crystal, space group, case, theory, remark, defect formation enthalpy ΔH_f [eV]
CoNiCuAl2, P3m1, "neutral missing Cu atom (v_Cu), pure-element reservoirs, 30-atom supercell", WC, doubtful: it includes the strain energy of another functional's geometry, 1.92
K2PtCl6-type Rb2ZrCl6, -, "neutral missing Zr atom (v_Zr), pure-element reservoirs, 36-atom supercell", MACE-MPA-0 (machine-learned potential), -, 13.51
AgAlSnSe4, Imma, "neutral Sn vacancy, 28-atom cell, from the pure elements", r2SCAN, doubtful, 4.03
Zr3Ge2, P4/mbm, "neutral missing Zr atom (v_Zr) (6-fold site), 30-atom supercell, Zr-rich conditions", HSE06, doubtful: it includes the strain energy of another functional's geometry, 4.00
TiNb2WC2, Pm, "neutral Ti self-interstitial (Ti_i), pure-element reservoirs, 24-atom supercell", HSE06, doubtful: it includes the strain energy of another functional's geometry, 5.23
Hf6SiBi2, P31m, "neutral Hf vacancy (11-fold site), 27-atom cell, from the pure elements", vdW-DF-C09, doubtful: it includes the strain energy of another functional's geometry, 1.66
MoVS2Se2, Pm, "neutral S antisite on the Mo site (S_Mo) (next to 4 S and 2 Se), pure-element reservoirs, 24-atom supercell", PET-OMat-S (machine-learned potential), doubtful: it includes the strain energy of another functional's geometry, 5.52
InGa4P4As, R3m, "neutral As-on-Ga antisite (site 4 of 4), 30-atom cell, from the pure elements", MACE-MPA-0 (machine-learned potential), -, 1.89